[DFT (r2SCAN)] CsKLi2TiSe4 (P2): volume = 29 A^3/atom
[vdW-DF2] orthorhombic La2CuO4, Nb_Cu center, 1 in 4: D(E) averaged from about 0.4 eV below to about 0.4 eV above EF = 0.019 states/eV per atom
[rVV10] ordered Zr0.75Ti0.25Se2 (R-3m), In_Zr center, 1 in 6: substitutional energy = 3.5 eV
[hybrid DFT (HSE06)] Mg3Sc2Au2Zn (P-4m2): D(E) averaged from about 0.4 eV below to about 0.4 eV above EF = 0.411 states/eV per atom
[r2SCAN-L] Nb3V3C4 (Amm2): calculated band gap Eg = 0.0 eV
[DFT-LDA] Si5CGe4 (P1), Sb_Ge center (site 4 of 4), 1 in 12: D(E) averaged from about 0.4 eV below to about 0.4 eV above EF = 0.115 states/eV per atom
[hybrid DFT (HSE06)] In4GaAl2N7 (Cm), Pb_In center (site 1 of 4), 1 in 8: calculated largest eigenvalue gap in the neighborhood of the Fermi level = 1.063 eV, calculated energy gap between occupied and unoccupied states = 0.000 eV
[vdW-DF-cx] Mg3La4Y (P4/mmm), (110) face, 8.2 Å film (remark: doubtful: it includes the strain energy of another functional's geometry): surface energy per unit area = 1.1 J/m^2
[DFT (r2SCAN)] Ca2Al3Si4 (P21), neutral Al-on-Ca antisite (18-fold site), 36-atom cell: D(E) averaged from about 0.4 eV below to about 0.4 eV above EF = 0.324 states/eV per atom
[HISS] Ti2GaN MAX phase, Nb_Ti center, 1 in 16: D(E) averaged from about 0.4 eV below to about 0.4 eV above EF = 0.291 states/eV per atom
[DFT (r2SCAN)] Sc2SbBi (P63/mmc), P substituting for Sb, 12.5% P: a-axis lattice constant = 4.183 Å, c = 13.74 Å, mean distance between the dopant and its 6 nearest neighbours = 2.762 Å, per-atom volume change ΔV/V0 = -1.802 %
[r2SCAN+D4] moganite (SiO2) (C2/c), Zn substituting for Si (site 2 of 2), 1 in 18: total magnetic moment per cell = 2 μ_B, largest atomic spin magnetic moment = 0.397 μ_B